Calculated properties

compound & symmetry & system & functional & remark & result \\
\hline
single Mo adatom at an A step (with a square microfacet) of fcc Co(111) & - & - & RPBE & the adatom is metastable, as it's lower once it enters or rearranges the surface; functionals disagree on its spin & first-neighbor distance to Co at the foot of the step 2.36 Å; Bader charge at the step's foot 0.40 e; Hirshfeld spin moment, absolute value, at the step's foot 1.25 μ_B \\
WBr(ad) → W(ad) + Br(ad) on the Si-terminated tetragonal WSi2(112) slab pre-dosed with 14.5 Si per nm² & - & surface cell area 1.24 nm² & harmonic transition-state theory on RPBE//rev-vdW-DF2 & an adsorbed state may be short-lived; the barrier may be too high, as the path starts above the reactants' lowest state; the search may have missed a lower arrangement of the layer & lg(k_rev/s⁻¹) at 300 °C, site-normalised, unit coverages 4.4 \\
amorphous In2O3 & - & In atom (with a share of the trapped electrons; neighbours O at 2.11, 2.15, 2.24 and 2.38 Å; nearest metal In at 3.15 Å; 2.01 Å from the defect) at an O vacancy (charge 0; the missing O was bonded to 4 In; nearest metals In at 2.0 Å, In at 2.1 Å, In at 2.3 Å, In at 2.8 Å and In at 3.4 Å) & r2SCAN & not checked against measurements; a learned potential made the glass; the structure isn't a minimum in HSE06; it may ionize in a larger cell; with the core hole its sign may differ & initial-state chemical shift of the In 1s binding energy from its mean in the defect-free film 0.68 eV; initial-state In 1s core-level shift (CLS) from the same atom's binding energy in the pristine structure 0.89 eV \\
hydroxylated hexagonal La2O3(0001), with 10.0 OH per nm² & - & reaction O-H* + ZrCl4 → O-ZrCl3* + HCl (first ligand exchange), 1.20 nm² cell & ωB97M-V//r2SCAN+rVV10 & not checked against measurements & E_rxn (separated products vs. separated reactants) -2.75 eV; E(separated products, best site found) − E(separated reactants) -2.88 eV; reaction energy from separated reactants to adsorbed products, before desorption -3.30 eV; energy cost of desorbing the gaseous product from the surface 0.55 eV \\
SiH2Cl2* → SiHCl2* + H* on the Si-terminated NiSi2(111) surface with 1.7 PF3/nm² preadsorbed & - & surface cell area 1.15 nm² & optB88-vdW//rev-vdW-DF2 & not checked against measurements; an adsorbed state may be short-lived & Δ_rE for separately adsorbed species -0.87 eV \\
thermal ALD of Ni2Al3 on Al-terminated Ni2Al3(10-11) from Ni(acac)2, then Al(N(CH3)2)3, then H2 & - & doses: 10 Pa for 2 s then 100 Pa for 10 s then 100 Pa for 10 s, with 5 s purges, acac: acetylacetonate & a mean-field microkinetic model on RPBE//rev-vdW-DF2 (worse than guessing on published processes) & this model missed its lab check; the precursor already loosens a ligand as it lands; the model has no sink for the precursor's carbon, so any that stays limits growth; saturation is unsure, as dense layers rebuild the surface; no growth of Ni2Al3, with solid C favoured; that may be false, as this functional puts deposition too far uphill & net Al GPC at 300 °C 0.00 atoms/nm²; net Ni GPC at 300 °C 0.00 atoms/nm² \\
a-InGaZnO (In:Ga:Zn = 1:3:2) & - & Zn atom (bonded to 4 O and 1 H; to 4 O without the defect; 1.81 Å from the defect) at interstitial H (charge -1; as H on metal; nearest metals Ga at 1.8 Å, Zn at 1.8 Å, Zn at 2.8 Å, In at 2.9 Å and Ga at 3.1 Å) & r2SCAN & not checked against measurements; a learned potential made the glass; usually not the lowest form at this charge; without the cell's charged background, about 0.2 eV higher per unit of positive charge; with the core hole its sign may differ & initial-state chemical shift of the Zn 1s binding energy from its mean in the defect-free film 0.35 eV; initial-state Zn 1s core-level shift (CLS) from the same atom's binding energy in the pristine structure 0.11 eV \\
a regular Al-Sn bond near the interface of amorphous Al2O3 on SnO(001) & - & 0.7 Å into the SnO from interface 1, total charge +1, reaction: Al-H-Sn → Al-Sn + H on a nearby anion & r2SCAN+rVV10 & one path at one site in one model; not checked against measurements & E_a,fwd 0.47 eV; reverse activation energy 1.58 eV; reaction energy -1.11 eV \\
reaction HfCp2(NH)Cl* → HfCp2Cl* + NH* on Hf/N-terminated HfN(100) & - & - & r2SCAN+rVV10//rev-vdW-DF2 & the same calculation in rev-vdW-DF2 missed its lab check; a lower path, on which other bonds change too, may exist; the barrier may be too low, as DFT didn't follow the whole path; the barrier may be far too high, as the path may not begin at the reactant's lowest pose & forward barrier E_a,fwd, referenced to the adsorbed reactant 2.03 eV \\
2H-AlN & - & Sr substituting for Al, total magnetic moment 2 μB for q = +1 and 1 μB for q = 0 & HSE06 & such values missed their lab check & reorganization energy in charge state +1, from the optimized geometry of charge state 0 0.68 eV; mean number of phonons emitted (Huang–Rhys factor) on relaxing in charge state +1 from the charge 0 geometry 15; effective mode energy in charge state +1, one-dimensional +1/0 configuration coordinate 35 meV; reorganization energy in charge state 0, from the optimized geometry of charge state +1 0.70 eV; mean number of phonons emitted (Huang–Rhys factor) on relaxing in charge state 0 from the charge +1 geometry 15; effective mode energy in charge state 0, one-dimensional +1/0 configuration coordinate 37 meV \\
the reaction CH2CHCH2* → CH2CHCH* + H* on Al/Cu-terminated θ-CuAl2(101) & - & - & harmonic transition-state theory on RPBE//rev-vdW-DF2 & - & lg(k_rev/s⁻¹) at 300 °C, site-normalised, unit coverages 4.7 \\
zinc-blende InP & F-43m, No. 216 & In vacancy paired with Se substituting for P, charge -1, spin 1/2, about Cs symmetry, nucleus: In with 4 P at 2.54 to 2.57 Å, 2.55 Å from the atom with the most spin, mean of 2 alike & DD-PBE0 on HSE06 geometries & the isotropic part lacks core polarization & Fermi contact hyperfine parameter a of ¹¹⁵In -90.6 MHz; axial hyperfine parameter b for indium-115 (with A∥ = a + 2b) -2.25 MHz \\
cubic AlGa3P4 & P-43m, No. 215 & Ru substituting for Ga, chemically ordered alloy & r2SCAN with HSE06 band edges & - & 0–0 transition energy for electron capture starting from charge state +1 1.35 eV; relaxation energy E_rel (electron capture, initial charge +1) 0.21 eV; mean phonon energy ħω for electron capture at q = +1 31 meV; HR factor S, lower limit (e⁻ capture, charge state +1) 6.7; classical electron capture barrier ΔE_b (initial charge +1) 1.58 eV; PL FWHM (300 K, electron capture, initial charge +1) 0.26 eV \\
hydroxylated alpha-Al2O3 (0001) surface with 15.3 bridging OH groups per square nanometre & - & reaction Fe(CO)5 → Fe(CO)4* + CO (neutral ligand's displacement), 1.37 nm² surface cell & r2SCAN+rVV10 & not checked against measurements & activation barrier relative to the adsorbed state 1.84 eV; E_TS relative to separated reactants 1.25 eV; activation energy of the reverse reaction starting from the adsorbed products 0.81 eV; overall kinetic barrier for reaction and desorption (largest cumulative climb between any state and a later one) 1.84 eV \\
amorphous In-Ga-Zn oxide (In:Ga:Zn = 1:1:4) & - & O atom (bonded to 1 Ga and 2 Zn; 3.57 Å from the defect) at an O vacancy (charge +2; the missing O was bonded to 4 Zn; nearest metals Zn at 1.9 Å, Zn at 2.0 Å, Zn at 2.2 Å, Zn at 2.5 Å and Zn at 3.4 Å) & r2SCAN & such values missed their lab check; a learned potential made the glass; includes a lasting rearrangement of the glass & NQCC C_Q for ¹⁷O -3.05 MHz; quadrupole asymmetry parameter η 0.84 \\
(0001) slab in vacuum with 7 cation layers cleaved from bulk wurtzite ZnO (space group P6_3mc) & - & 2×2 periodicity with 2 × (OH⁻ on the positive-polarization face + H⁺ on the negative-polarization face), Mg_Zn doping of 1 per 36 Å² cell in the middle layers & r2SCAN+rVV10 & not checked against measurements; sensitive to the arrangement of H; the k-mesh can miss a band edge & ionisation potential at the positive polar surface 4.26 eV; ionization potential (IP) of the negative polar face 4.65 eV; χ (P⁺ surface) 2.98 eV; electron affinity χ of the negatively poled surface 3.38 eV; computed energy gap (counting any surface states) 1.27 eV \\
amorphous Ga-Zn-O with Ga:Zn = 5:1 & - & Ga atom (bonded to 4 O; 3.37 Å from the defect) at an O vacancy holding two H (charge 0; as two H on metals; the missing O was bonded to 3 Ga; nearest metals Ga at 1.8 Å, Ga at 2.1 Å, Ga at 2.2 Å, Ga at 3.1 Å and Zn at 3.4 Å) & HSE06 on r2SCAN geometries & such values missed their lab check; a learned potential made the glass & ⁷¹Ga quadrupole coupling C_Q (eQV_zz/h) 7.7 MHz \\
a-InGaZnO (In:Ga:Zn = 4:1:1) & - & O atom (neighbours In at 2.03 Å (which has 5 O), In at 2.12 Å (5 O), In at 2.16 Å (5 O); 2.71 Å from the defect) at an O vacancy holding one H (charge +1; as H on metal; the missing O was bonded to 3 In; nearest metals In at 2.1 Å, In at 2.3 Å, In at 2.5 Å, In at 3.1 Å and In at 3.2 Å) & LAK ΔSCF on r2SCAN geometries & not checked against measurements; a learned potential made the glass; without the cell's charged background, about 0.2 eV higher per unit of positive charge & O 1s binding energy relative to the average for oxygen in the defect-free film -0.46 eV \\
monoclinic O2Zr & P21/c, No. 14 & Se substituting for O, charge +3, spin 1/2, on the O site with 3 Zr at a mean 2.09 Å, about C1 symmetry, nucleus: O with 1 Se at 2.04 Å and 3 Zr at 2.15 to 2.35 Å, 2.04 Å from the atom with the most spin & HSE06 & this charge is never the stable one & oxygen-17 hyperfine interaction tensor eigenvalue closest to zero -4.63 MHz; oxygen-17 hyperfine interaction tensor eigenvalue with the middle absolute value -6.31 MHz; ¹⁷O principal hyperfine coupling constant (largest in magnitude) -61.0 MHz; core spin-polarisation contribution to A_iso(¹⁷O) 14.9 MHz \\
the reaction MoCp2Cl2* → Mo(cyclo[CCHCHCHCH])CpCl2* + H* on Mo(110) precovered with 9.1 NH per nm² & - & 1.75 nm² cell & harmonic transition-state theory on RPBE//rev-vdW-DF2 & the layer rearranges into a higher form than its reference, and a lower one may exist; an adsorbed state may be short-lived; the layer has a lower arrangement that the search missed; the barrier may be too low, as DFT didn't follow the whole path; may be too fast, as any rise to the separated fragments isn't counted; the reactant is unbound in this method, so this means little & log10 of the forward rate constant in s⁻¹ at 200 °C -4.0; log10 of the forward rate constant in s⁻¹ at 300 °C -1.3; log10 of the forward rate constant in s⁻¹ at 400 °C 0.6 \\
amorphous In-Ga-Zn oxide (In:Ga:Zn = 2:3:1) & - & In atom (neighbours O at 2.08, 2.09, 2.10 and 2.18 Å; nearest metal Ga at 2.96 Å; 1.67 Å from the defect) with the most spin in its sphere at an O vacancy with one H 4.0 Å away (charge 0; as H on metal; the missing O was bonded to 2 In and 2 Ga; the metals nearest to the vacant site are In at 1.7 Å, Zn at 1.8 Å, Ga at 2.2 Å, Ga at 3.2 Å and Ga at 3.6 Å) & HSE06 on r2SCAN geometries & not checked against measurements; a learned potential made the glass; it may ionize in a larger cell; this method's Ga and In couplings were 30 to 70% too small in two measured radicals; the isotropic part lacks core polarization; this form is never the stable one in HSE06 & ¹¹⁵In isotropic hyperfine coupling constant 1828 MHz; smallest-magnitude eigenvalue of the In-115 hyperfine matrix 1749 MHz; principal hyperfine parameter A_ii of ¹¹⁵In (second largest in magnitude) 1755 MHz; strongest principal hyperfine coupling to the indium-115 nucleus 1979 MHz \\
amorphous-phase InGaZnO4 & - & O atom (bonded to 2 In and 1 Ga; 3.02 Å from the defect) at an O vacancy holding one H (charge -1; as H on metal; the missing O was bonded to 3 In; nearest metals In at 1.7 Å, In at 1.8 Å, In at 2.2 Å, Zn at 3.1 Å and In at 3.2 Å) & LAK on r2SCAN geometries & such values missed their lab check; a learned potential made the glass; it may ionize in a larger cell; metals trap two of the electrons, and in HSE06 such forms are almost never as stable as charge +1 & NQCC C_Q for ¹⁷O 4.33 MHz \\
cubic BN & F-43m, No. 216 & Mn substituting for B, overall spin moment 3 μB when the defect charge is +1, 4 μB when it is 0, metastable arrangement when it is +1 & r2SCAN & a lower electronic state was found; such values missed their lab check & reorganization energy in charge state +1, from the optimized geometry of charge state 0 0.53 eV; mean number of phonons emitted (Huang–Rhys factor) on relaxing in charge state +1 from the charge 0 geometry 7.3; effective mode energy in charge state +1, one-dimensional +1/0 configuration coordinate 60 meV; reorganization energy in charge state 0, from the optimized geometry of charge state +1 0.55 eV; mean number of phonons emitted (Huang–Rhys factor) on relaxing in charge state 0 from the charge +1 geometry 7.3; effective mode energy in charge state 0, one-dimensional +1/0 configuration coordinate 63 meV \\
beta-Ga2O3 & C2/m, No. 12 & Cl substituting for O paired with Ca substituting for Ga, charge +2, spin 1, on the Ga site with 4 O at a mean 1.84 Å and the O site with 3 Ga at a mean 1.91 Å, about C1 symmetry, nucleus: Cl with 2 Ga at 2.36 Å and 1 Ca at 2.60 Å, part of the defect, 3.13 Å from the atom with the most spin & DD-PBE0 on HSE06 geometries & the isotropic part lacks core polarization & isotropic hyperfine parameter A_iso of chlorine-35 0.17 MHz; ³⁵Cl dipolar hyperfine constant T (A∥ = a_iso + 2T) 0.74 MHz \\
a-InGaZnO (In:Ga:Zn = 3:1:1) & - & O atom (bonded to 3 In and 1 Ga at 2.00 to 2.31 Å), sample 6, generated by quenching, no defect introduced & r2SCAN & such values missed their lab check; a learned potential made the glass & NQCC C_Q for ¹⁷O 2.84 MHz; quadrupole asymmetry parameter η 0.65 \\
amorphous In-Zn-O with In:Zn = 2:1 & - & O atom (neighbours Zn at 1.92 Å (which has 3 O), In at 2.06 Å (6 O), In at 2.09 Å (4 O); 2.63 Å from the defect) at an O vacancy (charge +2; the missing O was bonded to 3 In; nearest metals In at 2.4 Å, In at 2.5 Å, Zn at 2.8 Å, In at 3.2 Å and In at 3.4 Å) & r2SCAN ΔSCF & not checked against measurements; a learned potential made the glass; without the cell's charged background, about 0.2 eV higher per unit of positive charge & O 1s binding energy relative to the average for oxygen in the defect-free film 0.42 eV \\
Si→B substitution at the coincident-site-lattice interface of C54 TiSi2(001) and body-centered cubic Ta(110) & - & substituting for Si 4.1 Å from the interface plane, one solute atom per 1.18 nm², matched at 6:15 surface cells, rotated by 10.7°, Ta strained by 1.6% and 0.2%, with a the shortest axis and c the longest & r2SCAN & not checked against measurements; an idealized interface, with no sites tried inside the Ta; may depend strongly on the coverage; the solute relaxes over 1 Å off that site & solute binding energy relative to a substitutional site in bulk TiSi2, negative if bound -1.14 eV \\
2H-phase MoS2 (P63/mmc) with 6.25% substitution of Cl for S (dopant density 2.3×10²¹ cm⁻³) & - & bulk vdW solid, neutral dopant array, undoped-host lattice parameters from r2SCAN+rVV10, site point group 3m, SOC off & r2SCAN on r2SCAN+rVV10 geometries & not checked against measurements; another form is close in energy, and other methods may prefer it; its carriers are neither clearly free nor bound & Ω_cell × rms electron–dopant matrix element M_kk′ for k and k′ 1.14 Å⁻¹ apart at 0.02 eV from the band edge 35 eV Å³ \\
cubic diamond (C) & - & O substitutional paired with a Be substitutional, spin-1/2 center with charge +1, near-Cs symmetry & r2SCAN on HSE06 geometries & - & sum of Be atomic spin populations 0.09 electrons; sum of C atomic spin populations 0.90 electrons; sum of O atomic spin populations 0.01 electrons \\
gaseous CdI2 & - & name: cadmium diiodide & binary-encounter-Bethe (BEB) theory on G0W0 levels//ωB97X-D3(BJ) & not checked against measurements & σ_ion (total, electron impact, 70 eV) 15.1 Å²; σ_ion (total, electron impact, 100 eV) 14.0 Å²; σ_ion (total, electron impact, 200 eV) 10.6 Å²; σ_ion (total, electron impact, 500 eV) 6.08 Å²; σ_ion (total, electron impact, 1000 eV) 3.67 Å² \\
layered hexagonal AlN alloyed with Zn and Zr (16.7% and 16.7% of the cation sublattice, respectively), flat layers imposed & - & film constrained in plane to the (0001) net of the wurtzite phase, equibiaxial strain -3%, alloy modeled by one Al32Zn8Zr8N48 SQS & r2SCAN+rVV10 & - & average volume per cation 21.19 Å³; c/a ratio 1.605; average biaxial film stress σ_f (compressive negative) -32.4 GPa \\
a-InGaZnO (In:Ga:Zn = 2:1:2) & - & In atom (bonded to 6 O; 3.22 Å from the defect) at interstitial H (charge +1; as a hydroxyl; nearest metals Zn at 2.5 Å, Zn at 2.6 Å, In at 2.8 Å, In at 2.8 Å and In at 3.2 Å) & LAK on r2SCAN geometries & such values missed their lab check, which had only other elements; a learned potential made the glass; includes a lasting rearrangement of the glass; the sign means little, as η is near 1 & C_Q (e²qQ/h) of ¹¹⁵In -269 MHz \\